Computed values

At the DFT (r2SCAN) level, intermetallic Cu$_{3}$Cd in P6$_{3}$/mmc shows a calculated band gap of 0.0 eV.
At the hybrid DFT (HSE06) level, Pb6ZrTe8 in Fm-3m shows a calculated band gap of 1.4 eV.
At the DFT (r2SCAN) level, the (100) surface of Y4SiS3 in I4/mmm shows a work function of 2.7 eV.
According to r2SCAN, for the best-conducting or the mean polarisation, Mo$_{3}$O$_{7}$F$_{2}$ in Ama2 has an energy of the lowest plasmon for the best-conducting or the mean polarisation of 1.96 eV.
At the DFT (r2SCAN) level, the titanium molybdenum carbide TiMo$_{2}$C$_{3}$ in R$\bar{3}$m shows a net moment of 0.0 μB per atom.
According to hybrid DFT (HSE06), orthorhombic lanthanum orthochromite (temperature: 600) (remark: without scattering by spins) has a lattice thermal conductivity in its best direction at 600 K by the Boltzmann equation in HSE06 of 3.71 W/(m K), a mean lattice thermal conductivity with one isotope of each element at 600 K by the Boltzmann equation in HSE06 of 3.48 W/(m K), a lattice thermal conductivity along a at 600 K by the Boltzmann equation in HSE06 of 3.54 W/(m K), a lattice thermal conductivity along b at 600 K by the Boltzmann equation in HSE06 of 3.17 W/(m K) and a lattice thermal conductivity along c at 600 K by the Boltzmann equation in HSE06 of 3.71 W/(m K).
At the DFT (r2SCAN) level, the (0001) facet of cesium barium antimonide CsBaSb in P6$_{3}$/mmc shows a surface energy of 0.2 J/m².
According to r2SCAN+D4, BiAsO$_{3}$ in P2$_{1}$/c has a lowest optical vibration at Γ of 39 cm⁻¹, a highest vibration at Γ, with the longitudinal shift of 762 cm⁻¹ and a least principal static permittivity of 11.33.